Calculations on rhombohedral CoNiCu3 in R3m, #160 with r2SCAN yield a lattice constant a of 2.485 Å, a lattice constant c of 31.18 Å, a density of 9.207 g/cm³, a mean distance to the nearest neighbour of 2.485 Å and a shortest distance between two atoms of 2.485 Å. Calculations on the (100) surface of TiCoGe in Pnma (6.1 Å film) with r2SCAN yield a work function of 3.18 eV.